First-principles data

compound; case; method; remark; result
SiCl2F2 adsorbed on Si-terminated MnP-type RhSi(011) (axes b < a < c); -; detailed balance with unit sticking on rev-vdW-DF2; this method missed its lab check on binding energies; "log10 of the desorption rate constant in s⁻¹ (200 °C) 12.7; log10 of the desorption rate constant in s⁻¹ (300 °C) 13.1; log10 of the desorption rate constant in s⁻¹ (400 °C) 13.5"
clean (110) facet of W; "reaction Hf(MeCp)2Me(OMe) → Hf(MeCp)2(OMe)* + Me* (Hf(MeCp)2Me(OMe) = methoxo(methyl)bis(methylcyclopentadienyl)hafnium) at a full inhibitor layer of 3-hexyne (bound by hexyne → C6H9* + ½ H2; 3.4 per nm²), less one molecule per cell,, 1.48 nm² cell"; optB88-vdW//r2SCAN+rVV10; not checked against measurements; reaction energy (from the separated reactants to the adsorbed products) 0.45 eV
beta-Si3N4; complex of a Si vacancy and interstitial H (V_Si–H_i), charge -3, atom: N with 2 Si at 1.62 Å, 1.9 Å from the defect; r2SCAN; -; "Bader charge of N (ground state) -2.21 e; change in the Bader charge of N (from the perfect crystal) 0.10 e"
4H-SiC; complex of a C vacancy and interstitial H (V_C–H_i), 4H polytype, charge +1, on the C site with 4 Si at 1.89 Å, atom: C with 4 Si at 1.88 to 1.91 Å, 3.0 Å from the defect; PBEsol ΔSCF on r2SCAN geometries; such values missed their lab check; "core-level C 1s binding-energy shift (relative to the same site in the perfect crystal) 0.65 eV; core-level C 1s binding-energy shift (relative to the mean over C's sites in the perfect crystal) 0.63 eV"
gaseous FeOBr; name: bromooxoiron; ωB97M-V//ωB97X-D3(BJ); spin-contaminated; change in the cation's energy on relaxing from the neutral's geometry -0.47 eV
gaseous Me2C=CH2; name: isobutene; ωB97M-V//ωB97X-D3(BJ); -; "vertical ionization energy 9.29 eV; adiabatic ionization energy 8.92 eV"
α-quartz SiO2(0001) surface at a geminal hydroxyl coverage of 9.7 nm⁻²; "N atom (in C12H31N4W; bonded to H, 2 C and W; donating an H bond to O) of reacted W(NtBu)2(NMe2)2 (turned into C12H31N4W (with H from the slab, on O)), coverage 0.70 per nm²"; r2SCAN ΔSCF on r2SCAN+rVV10 geometries; "not checked against measurements; other products may be lower"; "core-level N 1s binding-energy shift (relative to N bonded to 2 C and W in gaseous W(NtBu)2(NMe2)2) 1.86 eV; initial-state part of the N 1s shift (relative to N bonded to 2 C and W in gaseous W(NtBu)2(NMe2)2) 1.88 eV; final-state (screening) part of the N 1s shift (relative to N bonded to 2 C and W in gaseous W(NtBu)2(NMe2)2) -0.02 eV"
gaseous Ta4F20; from the crystal with space group C2/m, 1 formula unit per primitive cell; rev-vdW-DF2; -; "dipole moment 0.00 D; mean Ta-F bond length 1.941 Å"